Simulation summary

## Hf2FeCuO6 (Pca21)
r²SCAN+U results
theoretical density: 7.25 g/cc
ΔE vs. competing phases: 79 meV atom⁻¹

## Tm2GeTe4 (Pnma)
r²SCAN+rVV10 results
heat of formation: -1.09 eV/atom

## NbLa2O5 (P42/m)
r²SCAN results
volume per atom: 15.6 Å³ per atom

## Hf2B2Bi (P-6m2), (0001)-oriented surface
r²SCAN results
electron work function: 4.73 eV

## In2MgCaO5 (Pbam)
r²SCAN results
theoretical density: 5.72 g/cc
cohesion energy: 4.92 eV/atom

## Ag2ZrGa (Pmma)
r²SCAN results
theoretical density: 8.56 g/cc
ΔE vs. competing phases: 59 meV atom⁻¹
cohesion energy: 3.87 eV/atom
total DOS at the Fermi energy: 0.51 per eV per atom

## HfMnNiZn2Ge4 (P3m1)
r²SCAN results
magnetic moment per atom: 0.01 μB/atom

## Co2V2Ti3B12 (Immm)
r²SCAN results
theoretical density: 5.33 g/cc
cohesion energy: 6.46 eV/atom
total DOS at the Fermi energy: 0.284 per eV per atom

## Ni2La2Se5 (P21/m)
r²SCAN+rVV10 results
theoretical density: 6.63 g/cc
ΔE vs. competing phases: 72 meV atom⁻¹
cohesion energy: 4.93 eV/atom
total DOS at the Fermi energy: 0.17 per eV per atom

## NbLi3O3 (P21/c)
r²SCAN results
heat of formation: -2.27 eV/atom

## Ta2FeO7 (Cm)
r²SCAN results
heat of formation: -2.51 eV/atom

## Bi4Zn3Yb3 (I-43d)
r²SCAN results
theoretical density: 9.99 g/cc
ΔE vs. competing phases: 46 meV atom⁻¹
cohesion energy: 2.49 eV/atom
total DOS at the Fermi energy: 0.16 per eV per atom

## GaSc2N3 (Pmn21)
r²SCAN results
volume per atom: 11.5 Å³ per atom

## NiCoMnO6H (Pmn21)
HSE06 results
computed Eg: 1.74 eV

## AgSn2Bi3 (P21/m)
r²SCAN+rVV10 results
volume per atom: 30.3 Å³ per atom

## TcClF3 (P-1)
r²SCAN+rVV10 results
theoretical density: 3.88 g/cc
cohesion energy: 4.11 eV/atom